Q: What does r2SCAN + one-dimensional multiphonon theory with HSE06 coupling give for La on Hf's site next to interstitial Cu in monoclinic HfO2 (space group P21/c) (net spin 0 μB at charge +2 and 1 μB at charge +1, in a metastable form at charge +1) (remark: the host also self-traps holes; such values missed their lab check badly, and real capture can be far faster)?
A: The hole trapping cross-section at room temperature, direct multiphonon mechanism, trap charge +1 before capture is 1.5e-17 cm².

Task: estimate the HSE06 + one-dimensional multiphonon theory result for the V_Si-P_Si associate in 4H-silicon carbide (space group P6_3mc, #186) (Si h site and Si k site, spin polarization 3 μB at q=0, 2 μB at q=-1, metastable atomic arrangement at q=-1) (remark: the spin is unsure; other routes probably dominate; such values missed their lab check badly, and real capture can be far faster).
Answer: hole trapping cross-section at room temperature, direct multiphonon mechanism, trap charge -1 before capture 8.6e-23 cm², hole trapping cross-section at 150 K, direct multiphonon mechanism, trap charge -1 before capture 7.9e-23 cm², hole trapping cross-section at 450 K, direct multiphonon mechanism, trap charge -1 before capture 2e-22 cm², nonradiative hole capture coefficient at room temperature, direct multiphonon emission, for a centre initially in charge state -1 7.8e-16 cm³/s and activation energy of the hole capture cross section near 300 K for charge state -1 0.03 eV

Q: What does HSE06 + one-dimensional multiphonon theory give for the H_i-Mn_Ga associate in α-gallium nitride (overall spin moment 4 μB when the defect charge is +1, 5 μB when it is 0) (remark: from an extrapolated curve; such values missed their lab check badly, and real capture can be far faster)?
A: The hole trapping cross-section at room temperature, direct multiphonon mechanism, trap charge 0 before capture is 5.8e-15 cm², the hole trapping cross-section at 150 K, direct multiphonon mechanism, trap charge 0 before capture is 5.9e-15 cm², the hole trapping cross-section at 450 K, direct multiphonon mechanism, trap charge 0 before capture is 6.4e-15 cm², the nonradiative hole capture coefficient at room temperature, direct multiphonon emission, for a centre initially in charge state 0 is 5.8e-08 cm³/s and the activation energy of the hole capture cross section near 300 K for charge state 0 is 0.00 eV.

Q: What does HISS + one-dimensional multiphonon theory with HSE06 coupling give for the Ir_Ti defect in rutile titanium dioxide (overall spin moment 3 μB when the defect charge is +2, 2 μB when it is +1) (remark: depends on the cell's size; the host also self-traps holes; other routes probably dominate; such values missed their lab check badly, and real capture can be far faster)?
A: The hole trapping cross-section at room temperature, direct multiphonon mechanism, trap charge +1 before capture is 1.8e-19 cm².

Q: What does DD-r2SCAN + one-dimensional multiphonon theory with HSE06 coupling give for the H_i-Si_Al associate in corundum (aluminum oxide) (N↑ − N↓ equivalent to 1 μB at q = -1 and 0 μB at q = -2, higher-lying local minimum at q = -1) (remark: it has rearranged away from the named sites; such values missed their lab check badly, and real capture can be far faster)?
A: The electron capture cross section by direct multiphonon emission at room temperature for the defect in charge state -1 is 1.1e-15 cm².

Task: estimate the DD-r2SCAN + one-dimensional multiphonon theory with HSE06 coupling result for interstitial Ti in zinc-blende GaAs (space group F-43m) (net spin 2 μB at charge +2 and 3 μB at charge +1) (remark: from an extrapolated curve; other routes probably dominate; depends on where the coupling is taken; such values missed their lab check badly, and real capture can be far faster).
Answer: hole trapping cross-section at room temperature, direct multiphonon mechanism, trap charge +1 before capture 7.6e-22 cm²

Task: estimate the r2SCAN + one-dimensional multiphonon theory with HSE06 coupling result for the S_Si-Ga_Si associate in diamond cubic silicon (overall spin moment 0 μB when the defect charge is +1, 1 μB when it is 0) (remark: from an extrapolated curve; other routes probably dominate; such values missed their lab check badly, and real capture can be far faster).
Answer: electron capture cross section by direct multiphonon emission at room temperature for the defect in charge state +1 1.1e-14 cm²